Simulation summary

one Au adatom at the triangular-microfaceted B step of the Cu(111) surface
functional: transition-state theory on PBEsol with r2SCAN+rVV10's prefactor
remark: the same calculation in r2SCAN+rVV10 missed its lab check on barriers; the prefactor is assumed, and may be tenfold off
push-out rate per path for descending the step at 25 °C: 3.6e+08 s⁻¹
push-out rate per path for descending the step at 100 °C: 1.8e+09 s⁻¹
push-out rate per path for descending the step at 250 °C: 1.2e+10 s⁻¹
push-out rate per path for descending the step at 400 °C: 3.2e+10 s⁻¹

a single W adatom at an A step (with a square microfacet) of Pt(111)
functional: transition-state theory on PBEsol
remark: the same calculation in r2SCAN+rVV10 missed its lab check on barriers; the adatom is metastable, as it's lower once it enters or rearranges the surface; the prefactor is assumed, and may be tenfold off; only a scale, as the barrier is under 3 kT
push-out rate per path for descending the step at 25 °C: 2.2e+11 s⁻¹
push-out rate per path for descending the step at 100 °C: 4e+11 s⁻¹
push-out rate per path for descending the step at 250 °C: 7.8e+11 s⁻¹
push-out rate per path for descending the step at 400 °C: 1.1e+12 s⁻¹